Computed values

* Sr₁₀O(PO₄)₆ (P-6): DFT-HSE06 calculated band gap Eg 4.04 eV
* Fe₈Pt (I4/mmm): DFT-r2SCAN K0 192 GPa
* LiBeBO₃ (P-1): r2SCAN+rVV10 formation energy per atom -2.72 eV/atom
* Pr2IrSi2 (C2/m): DFT-r2SCAN modulus of rigidity 55 GPa, elastic modulus (E) 137 GPa
* monoclinic AlNbO4 (C2/m): HSE06 (on a learned potential's structures, which DFT didn't relax again where its forces were small, with any size correction from that potential's own relaxations, and in HSE06's lattice) HSE06 migration barrier of interstitial Cu along the lowest-energy path 0.641 eV
* TiSnO₄ (Cmmm): DFT-HSE06 formation energy per atom -2.41 eV/atom
* BiTiNbO₆ (Pna2₁), (110) surface plane: DFT-r2SCAN ionization potential 5.83 eV
* Ba₂HfS₄ (I4/mmm): r2SCAN+rVV10 ε_static (point-charge screening) 27.2
* SrLaPt (Pnma): r2SCAN+rVV10 average volume per atom 29.7 Å3/atom
* AgCoF₆ (P-1): r2SCAN+U average volume per atom 13.1 Å3/atom
* Hg12Cd11CrO24 (C2/m): r2SCANh (remark: the magnetic order is undecided) maximum local moment m_max 2.48 μB, saturation magnetization 0.04 T
* CdAl₄As₄S (R3m): a search for surface states (r2SCAN) calculated intrusion of empty surface bands into the bulk gap 0.47 eV, calculated in-gap extent of occupied surface states above the bulk VBM 0.00 eV, calculated total in-gap energy width of surface states 0.47 eV
* IrCu₄₇Sn₁₆ (Cm): DFT-r2SCAN average volume per atom 14.1 Å3/atom
* SrAu₅ (P6/mmm), (11-20) surface plane: DFT-r2SCAN vacuum work function 4.37 eV
* Bi₂NiO₆ (P4₂/mnm), (210) surface plane: DFT-r2SCAN surface energy per unit area 0.87 J/m^2
* Mg₄CdSe₅ (Cmc2₁), (170) surface plane: r2SCAN+rVV10 surface energy per unit area 0.57 J/m^2